| Compound | Space group | Functional | Remark | Result |
|---|---|---|---|---|
| Mg2 N2 Sr1 | P-3m1 | DFT (r2SCAN) | - | theoretical E_g (direct) 2.42 eV |
| Co2 N7 Rb4 W2 | P-1 | hybrid DFT (HSE06) | - | theoretical E_g (direct) 1.81 eV |
| Cl2 Se8 Zn9 | P-4m2 | hybrid DFT (HSE06) | - | theoretical E_g (direct) 2.64 eV |
| Ba1 Hf3 O24 Ti1 V7 | P1 | hybrid DFT (HSE06) | - | theoretical E_g (direct) 2.67 eV; ρ_calc 4.68 g/cm^3; E_hull (compound itself excluded from the hull) 58 meV/atom |
| C1 I2 Pr2 | P-3m1 | hybrid DFT (HSE06) | 4f levels left out | theoretical E_g (direct) 1.04 eV; bandgap calculated with spin–orbit coupling (SOC) 0.69 eV |
| Al2 P4 Sr3 | C2/c | hybrid DFT (HSE06) | - | theoretical E_g (direct) 1.97 eV; bandgap calculated with spin–orbit coupling (SOC) 1.97 eV |
| K3 O4 V1 | P213 | hybrid DFT (HSE06) | - | theoretical E_g (direct) 5.74 eV |
| B1 Bi1 O3 | P63 | DFT (r2SCAN) | - | theoretical E_g (direct) 3.65 eV |